Calculated properties

SnIn (P4/mmm, no. 123), uniaxial strain ε = -1% along [100]
functional: optPBE-vdW
remark: doubtful: the k-mesh, or the interpolation on it, may be too coarse
volume: 28 Å³/atom